Calculated properties

We ran r²SCAN+D3(BJ) on a Te_Cl center (site 2 of 2) in triclinic InClBr2 (P1) (1/8 substitution) and found that its lattice parameter along the a axis is 6.644 Å, its b lattice parameter is 6.669 Å, its cell length c is 6.724 Å, its mean dopant-site bond length (CN = 2) is 2.847 Å and its relative variation of the volume per atom is 1.683 %.
We ran DFT-r2SCAN on a S_Br center in tetragonal BeCu2Br4 (I-42m) (1/20 substitution) and found that its lattice parameter along the a axis is 5.666 Å, its cell length c is 10.32 Å, its mean dopant-site bond length (CN = 3) is 2.102 Å and its relative variation of the volume per atom is -0.584 %.
When a Co_Pd center in delta-Pd2Al3 (1/18 substitution) is calculated with DFT-r2SCAN, the lattice parameter along the a axis is 4.203 Å, the cell length c is 5.149 Å, the mean dopant-site bond length (CN = 11) is 2.602 Å and the relative variation of the volume per atom is -0.930 %.
We ran DFT-r2SCAN on hexagonal ScZrSi (P-62m) and found that its lattice parameter along the a axis is 7.355 Å and its cell length c is 3.772 Å.
When orthorhombic NiCo3Al4 (Cmmm) is calculated with DFT-r2SCAN, the lattice parameter along the a axis is 5.664 Å, the b lattice parameter is 11.39 Å, the cell length c is 2.820 Å, the calculated density is 6.271 g/cm³, the mean distance to the closest neighbouring atom is 2.448 Å and the average nearest-neighbor distance around Co (CN = 8) is 2.449 Å.
We ran DFT-r2SCAN on tetragonal TaCo4Al5 (P4/mmm) and found that its lattice parameter along the a axis is 2.827 Å, its cell length c is 15.38 Å, its calculated density is 7.453 g/cm³, its mean distance to the closest neighbouring atom is 2.484 Å and its minimum nearest-neighbour distance is 2.443 Å.
We ran r²SCAN+D3(BJ) on a Ti_Nb center in 1T-niobium ditelluride (1/9 substitution) and found that its lattice parameter along the a axis is 3.697 Å, its cell length c is 6.768 Å, its mean dopant-site bond length (CN = 6) is 2.744 Å and its relative variation of the volume per atom is -0.724 %.
We ran DFT-r2SCAN on SrMgAu (Pnma) and found that its lattice parameter along the a axis is 7.795 Å, its b lattice parameter is 4.486 Å, its cell length c is 9.014 Å, its calculated density is 6.510 g/cm³, its mean distance to the closest neighbouring atom is 2.987 Å and its minimum nearest-neighbour distance is 2.859 Å.
When trigonal NaTlSbCl6 (P312) is calculated with DFT-r2SCAN, the lattice parameter along the a axis is 6.930 Å and the cell length c is 6.705 Å.
We ran DFT-r2SCAN on Si substituting for Ir in BaIr2 (P4332) (1 in 16) and found that its lattice parameter along the a axis is 6.733 Å, its mean dopant-site bond length (CN = 3) is 2.344 Å and its relative variation of the volume per atom is -0.522 %.
When a Ni_Pt center (site 4 of 7) in tetragonal Pt7Cu5 (P4mm) (7.14% Ni-doped) is calculated with DFT-r2SCAN, the lattice parameter along the a axis is 2.748 Å, the cell length c is 21.60 Å, the mean dopant-site bond length (CN = 12) is 2.679 Å and the relative variation of the volume per atom is -1.118 %.
When an Au_Si center in hafnon (hafnium silicate) (1/6 substitution) is calculated with DFT-HSE06, the lattice parameter along the a axis is 6.568 Å, the cell length c is 6.102 Å, the mean dopant-site bond length (CN = 4) is 1.906 Å and the relative variation of the volume per atom is 2.853 %.